Simulation summary

formula & space group & system & method & remark & result \\
\hline
PtAu$_3$ & I4/mmm, #139 & (100) surface, 6.2 Å film & DFT (LDA) & - & work function 5.70 eV \\
Mg$_2$Pd$_2$In$_3$ & C2/m, #12 & (100) surface, 9.1 Å film & DFT-HSE06 & - & density of states within about 0.2 eV of the Fermi level 0.297 states/eV per atom \\
CrPt$_6$In & P4/mmm, #123 & neutral C$_{\mathrm{i}}$, 32-atom cell & WC & - & density of states within about 0.4 eV of the Fermi level 0.850 states/eV per atom; spin polarisation near the Fermi level 43.59 %; largest spin moment on one atom 2.766 μB \\
Ag$_8$SbP$_2$ & C2/m, #12 & - & DFT-HSE06 & - & calculated band gap 0.00 eV \\
germanium oxide & Ama2, #40 & Bi$_{\mathrm{Ge}}$, 1 in 12 & DFT-PBEsol & - & net spin moment of the cell 1 μB; largest spin moment on one atom 0.206 μB \\
SrScAgTe$_3$ & P2$_1$/m, #11 & (010) surface, 8.5 Å film & DFT-PBEsol & - & surface energy 0.58 J/m2 \\
Ca$_3$Mg$_4$ & P6$_3$/m, #176 & - & MEAM (force field) & - & shear modulus (Hill average) 5.94 GPa; Young's modulus (Hill average) 16.73 GPa; elastic constant C11 38.69 GPa; elastic constant C12 32.74 GPa; elastic constant C13 18.42 GPa; elastic constant C33 54.76 GPa \\
BaOsTeO6 & P312 & - & M11 & doubtful & calculated widest gap near the Fermi level 6.924 eV \\
TiRh$_2$Al & I4/mmm, #139 & (100) surface, 6.2 Å film & DFT-HSE06 & doubtful: it includes the strain energy of another functional's geometry & surface energy 2.48 J/m2 \\
LaIr$_4$B$_4$ & P4$_2$/n, #86 & Al$_{\mathrm{B}}$, 1 in 16 & SG4 & doubtful: it includes the strain energy of another functional's geometry & substitution energy 0.80 eV \\
Ta$_2$InSe$_2$S$_2$ & Imm2, #44 & (100) surface, 5.1 Å film & DFT-r2SCAN & doubtful & work function 4.47 eV \\
La$_2$CuSi & R3m, #160 & (11-20) surface, 8.4 Å film & HISS & - & density of states within about 0.2 eV of the Fermi level 0.549 states/eV per atom \\